{"compound": "beta-Cu2HgI4", "system": "(101) surface, 16.7 Å thick film", "method": "HSE06", "VBM depth below vacuum [eV]": 6.17}